First-principles data

formula	space group	system	theory	volume per atom [Å³ per atom]
Zn6CuRuSr2	C2/m	under biaxial strain of +3% in the (001) plane	DFT-r2SCAN	21